Simulation summary

Ra2PbTiO6 [No. 38] by r²SCAN → density 8.76 g/cm³, energy above competing phases 12 meV/atom, cohesive energy 5.32 eV/atom